With transition-state theory on HSE06-D3(BJ)//r2SCAN+rVV10, we obtain for the reaction imidazole → N2C3H3* + H* (by N-H scission, opening one of the surface's Si-O bonds) on amorphous SiO2 with 4.1 OH per nm² (1.45 nm² cell, gas at 10 Pa) (remark: r2SCAN+rVV10 missed its lab check on sticking probabilities; one patch of a glass that a learned potential made; the slab has a lower form; with estimated vibrations) a log k (base 10, k in s⁻¹) for the surface reaction from the adsorbed state at 250 °C of -11.6.
Calculations on the reaction Mo(CO)6 → Mo(CO)5* + CO at a full inhibitor layer of methanethiol (bound by MeSH + OH* → CH3S* + H2O; 4.5 per nm²), less one molecule per cell, on amorphous Al2O3 with 7.2×10¹⁴ OH/cm² (1.11 nm² cell, gas at 10 Pa) with transition-state theory on optB88-vdW//r2SCAN+rVV10 (remark: not checked against measurements; from a constrained structure, not a true saddle; one patch of a glass that a learned potential made; the slab has a lower form; with estimated vibrations) yield a log k (base 10, k in s⁻¹) for the surface reaction from the adsorbed state at 250 °C of -10.7.
With transition-state theory on optB88-vdW//r2SCAN+rVV10, we obtain for the reaction [C2H3O]* + Ru(EtCp)2 → EtCp* + [C2H3O]Ru(EtCp)* (Ru(EtCp)2 = bis(ethylcyclopentadienyl)ruthenium) at a full inhibitor layer of acetic acid (bound by AcOH → C2H3O* + O* + ½ H2; 3.9 per nm²) on clean Mo(110) surface (1.54 nm² cell, gas at 10 Pa) (remark: not checked against measurements; an unconfirmed saddle; its electronic state is in doubt; with estimated vibrations) a log k (base 10, k in s⁻¹) for the surface reaction from the adsorbed state at 250 °C of -13.7.
Calculations on the reaction MoO2Cl2 → MoO2Cl* + Cl* on amorphous MoO3, OH coverage 4.1 nm⁻² (native MoOx model) (1.46 nm² cell, gas at 10 Pa) with transition-state theory on ωB97M-V//r2SCAN+rVV10 (remark: r2SCAN+rVV10 missed its lab check on sticking probabilities; a lower path may exist; from a constrained structure, not a true saddle; one patch of a glass that a learned potential made; with estimated vibrations) yield a log k (base 10, k in s⁻¹) for the surface reaction from the adsorbed state at 250 °C of 9.3.
Calculations on the reaction [C4H9S]* + HfCp2Cl2 → Cl* + [C4H9S]Hf(C5H5)2Cl (HfCp2Cl2 = dichlorobis(cyclopentadienyl)hafnium) at a full inhibitor layer of butanethiol (bound by BuSH → C4H9S* + ½ H2; 5.7 per nm²), less one molecule per cell, on clean Ru(0001) surface (1.57 nm² cell, gas at 10 Pa) with transition-state theory on optB88-vdW//r2SCAN+rVV10 (remark: not checked against measurements; a higher saddle may lie on the way; from a constrained structure, not a true saddle; with estimated vibrations) yield a log k (base 10, k in s⁻¹) for the surface reaction from the adsorbed state at 250 °C of -18.6.
With transition-state theory on rev-vdW-DF2//r2SCAN+rVV10, we obtain for the reaction N-H* + HfI4 → N-HfI3* + HI at a full inhibitor layer of acetylacetone (enol) (bound by Hacac + NH2* → C5H7O2* + NH3; 3.4 per nm²) on amorphous Si3N4 with surface densities of 4.3 NH2 and 4.3 NH per nm² (1.16 nm² cell, gas at 10 Pa) (remark: not checked against measurements; from a constrained structure, not a true saddle; its edge-sharing tetrahedra may be unusually reactive; one patch of a glass that a learned potential made; other bonds change too; the slab has a lower form; with estimated vibrations) a log k (base 10, k in s⁻¹) for the surface reaction from the adsorbed state at 250 °C of -41.2.
Calculations on the reaction Ru(tmm)(CO)3 → Ru(tmm)(CO)2* + CO* (Ru(tmm)(CO)3 = tricarbonyl(trimethylenemethane)ruthenium) at a full inhibitor layer of acetic acid (bound by AcOH → C2H3O2* + H*; 3.2 per nm²), less one molecule per cell, on bare C54-TiSi2(001) (1.57 nm² cell, gas at 10 Pa) with transition-state theory on optB88-vdW//r2SCAN+rVV10 (remark: not checked against measurements; a spectator ligand has slipped on or left its metal; from a constrained structure, not a true saddle; its electronic state is in doubt; the slab has a lower form; with estimated vibrations) yield a log k (base 10, k in s⁻¹) for the surface reaction from the adsorbed state at 250 °C of 6.0.
With transition-state theory on HSE06-D3(BJ)//r2SCAN+rVV10, we obtain for the reaction Si(nBu)(OH)3 → C4H11O3Si* + H* (by O-H scission; Si(nBu)(OH)3 = butyltrihydroxysilane) on amorphous HfO2 with 6.7 OH per nm² (1.19 nm² cell, gas at 10 Pa) (remark: r2SCAN+rVV10 missed its lab check on sticking probabilities; one patch of a glass that a learned potential made; other bonds change too) a log k (base 10, k in s⁻¹) for the surface reaction from the adsorbed state at 250 °C of 10.6.
With transition-state theory on HSE06-D3(BJ)//r2SCAN+rVV10, we obtain for the reaction MoOCl4 → MoOCl3* + Cl* on amorphous TiO2 with 4.1 OH per nm² (1.46 nm² cell, gas at 10 Pa) (remark: r2SCAN+rVV10 missed its lab check on sticking probabilities; a lower path may exist; one patch of a glass that a learned potential made) a log k (base 10, k in s⁻¹) for the surface reaction from the adsorbed state at 250 °C of 7.0.
With transition-state theory on ωB97M-V//r2SCAN+rVV10, we obtain for the reaction Si-H* + SiMe3(NMe2) → Si-SiMe3* + HNMe2 (SiMe3(NMe2) = (dimethylamino)trimethylsilane) on Si(100)-(2×1), with one OH and one H on each dimer, and every OH on the same side of the row (1.18 nm² cell, gas at 10 Pa) (remark: r2SCAN+rVV10 missed its lab check on sticking probabilities; with estimated vibrations) a log k (base 10, k in s⁻¹) for the surface reaction from the adsorbed state at 250 °C of -3.8.
Calculations on the reaction HfCl4 → HfCl3* + Cl* at a full inhibitor layer of 1,3-diisopropylimidazol-2-ylidene (bound by IiPr → C9H15N2* + ½ H2; 1.3 per nm²), less one molecule per cell, on clean W(110) surface (1.48 nm² cell, gas at 10 Pa) with transition-state theory on rev-vdW-DF2//r2SCAN+rVV10 (remark: not checked against measurements; from a constrained structure, not a true saddle; with estimated vibrations) yield a log k (base 10, k in s⁻¹) for the surface reaction from the adsorbed state at 250 °C of 8.4.
Calculations on the reaction FC6H4NH2 → C6H5FN* + H* (by C-H scission) on bare Cu(111) (0.88 nm² cell, gas at 10 Pa) with transition-state theory on optB88-vdW//r2SCAN+rVV10 (remark: r2SCAN+rVV10 missed its lab check on sticking probabilities) yield a log k (base 10, k in s⁻¹) for the surface reaction from the adsorbed state at 250 °C of -1.0.
Calculations on the reaction [C2H3O2]* + HfCl4 → Cl* + [C2H3O2]HfCl3* at a full inhibitor layer of acetic acid (bound by AcOH + OH* → C2H3O2* + H2O; 5.7 per nm²), less one molecule per cell, on wurtzite CoO(0001) with 5.7 bridging OH per nm² (a model of cobalt's native oxide) (1.40 nm² cell, gas at 10 Pa) with transition-state theory on HSE06-D3(BJ)//r2SCAN+rVV10 (remark: not checked against measurements; from a constrained structure, not a true saddle; the constraint may raise the top; with estimated vibrations) yield a log k (base 10, k in s⁻¹) for the surface reaction from the adsorbed state at 250 °C of -3.2.
With transition-state theory on HSE06-D3(BJ)//r2SCAN+rVV10, we obtain for the reaction O-H* + HfCl4 → O-HfCl3* + HCl at a full inhibitor layer of butylphosphonic acid (bound by BuPO3H2 + OH* → PC4H10O3* + H2O; 4.7 per nm²), less one molecule per cell, on amorphous Ta2O5 with 4.7×10¹⁴ OH/cm² (1.27 nm² cell, gas at 10 Pa) (remark: not checked against measurements; an unconfirmed saddle; one patch of a glass that a learned potential made; the reference layer relaxed to a lower form; the slab has a lower form; with estimated vibrations) a log k (base 10, k in s⁻¹) for the surface reaction from the adsorbed state at 250 °C of -7.5.
With transition-state theory on rev-vdW-DF2//r2SCAN+rVV10, we obtain for the reaction Ru(C6H6)(chd) → Ru(chd)* + C6H6* (Ru(C6H6)(chd) = (benzene)(1,3-cyclohexadiene)ruthenium) at a full inhibitor layer of butanethiol (bound by BuSH → C4H9S* + ½ H2; 5.6 per nm²), less one molecule per cell, on clean TiN (100) facet (1.78 nm² cell, gas at 10 Pa) (remark: not checked against measurements; from a constrained structure, not a true saddle; its electronic state is in doubt; the inhibitors move aside, over an unknown barrier; the reference layer relaxed to a lower form; with estimated vibrations) a log k (base 10, k in s⁻¹) for the surface reaction from the adsorbed state at 250 °C of -30.2.
With transition-state theory on rev-vdW-DF2//r2SCAN+rVV10, we obtain for the reaction N-H* + SiH3Cl → N-SiH3* + HCl on NH2/OH/NH-terminated amorphous Si2N2O (1.7, 3.4 and 3.4 groups/nm², respectively) (1.18 nm² cell, gas at 10 Pa) (remark: this method missed its lab check on sticking probabilities; its edge-sharing tetrahedra may be unusually reactive; one patch of a glass that a learned potential made; the saddle may be that of another motion; the slab has a lower form) a log k (base 10, k in s⁻¹) for the surface reaction from the adsorbed state at 250 °C of 5.2.
With transition-state theory on optB88-vdW//r2SCAN+rVV10, we obtain for the reaction O-[C4H12NSi]* + MoCl5 → O-MoCl4* + [C4H12NSi]Cl at a full inhibitor layer of bis(dimethylamino)dimethylsilane (bound by SiMe2(NMe2)2 + H* → SiC4H12N* + C2H7N; 1.4 per nm²) on Cu2O(100) with bridging OH at an areal density of 5.6/nm², standing in for copper's native oxide (1.43 nm² cell, gas at 10 Pa) (remark: not checked against measurements; with estimated vibrations) a log k (base 10, k in s⁻¹) for the surface reaction from the adsorbed state at 400 °C of -1.8.
Calculations on the reaction O-H* + Ru(EtCp)2 → O-Ru(EtCp)* + EtCpH (Ru(EtCp)2 = bis(ethylcyclopentadienyl)ruthenium) at a full inhibitor layer of butanethiol (bound by BuSH + OH* → C4H9S* + H2O; 3.0 per nm²) on hydroxylated monoclinic ZrO2(-111), with 4.5 bridging OH per nm² (1.33 nm² cell, gas at 10 Pa) with transition-state theory on HSE06-D3(BJ)//r2SCAN+rVV10 (remark: not checked against measurements; from a constrained structure, not a true saddle; with estimated vibrations) yield a log k (base 10, k in s⁻¹) for the surface reaction from the adsorbed state at 250 °C of -23.2.
Calculations on the reaction O-H* + Ru(tmm)(CO)3 → O-Ru(CO)3(tmm·H)* (Ru(tmm)(CO)3 = tricarbonyl(trimethylenemethane)ruthenium) at a full inhibitor layer of butanethiol (bound by BuSH + OH* → C4H9S* + H2O; 5.2 per nm²) on amorphous InGaZnO4 with 6.9×10¹⁴ OH/cm² (1.16 nm² cell, gas at 10 Pa) with transition-state theory on optB88-vdW//r2SCAN+rVV10 (remark: not checked against measurements; from a constrained structure, not a true saddle; one patch of a glass that a learned potential made; the slab has a lower form; with estimated vibrations) yield a log k (base 10, k in s⁻¹) for the surface reaction from the adsorbed state at 250 °C of -35.4.
Calculations on the reaction SiH3Me → SiH2Me* + H* (SiH3Me = methylsilane) on Ge(100)-(2×1), with one H on each dimer atom (1.28 nm² cell, gas at 10 Pa) with transition-state theory on HSE06-D3(BJ)//r2SCAN+rVV10 (remark: r2SCAN+rVV10 missed its lab check on sticking probabilities; with estimated vibrations) yield a log k (base 10, k in s⁻¹) for the surface reaction from the adsorbed state at 250 °C of -5.5.